RPBE//rev-vdW-DF2 run on reaction H2O* + O* → 2 OH* on Ru(0001) precovered with 11.8 O per nm², surface cell area 1.02 nm² (remark: not checked against measurements; the layer rearranges into a higher form than its reference, and a lower one may exist) finished: energy of reaction with all species adsorbed separately = 0.55 eV
r2SCAN+rVV10 run on (110) surface of molybdenum carrying 3.6 F per nm² on the terrace, etch step *MoOF2 + *F → MoOF3(g) (the Mo is an adatom, and takes F from the terrace), 1.12 nm² surface cell (remark: not checked against measurements) finished: energy of reaction forming the adsorbed product, lowest-energy structure found = 0.22 eV
optB88-vdW//r2SCAN+rVV10 run on amorphous SiO2 surface bearing 4.1 OH groups per nm², reaction O-H* + HfCp(NMe2)3 → O-Hf(C5H5)(NMe2)2* + HNMe2 (HfCp(NMe2)3 = (cyclopentadienyl)tris(dimethylamido)hafnium) at a full inhibitor layer of methanesulfonic acid (bound by MeSO3H + OH* → CH3SO3* + H2O; 3.4 per nm²), less one molecule per cell,, 1.45 nm² supercell (remark: not checked against measurements; one patch of a glass that a learned potential made; the slab has a lower form) finished: overall energy change of reaction from isolated reactants to isolated products = -0.80 eV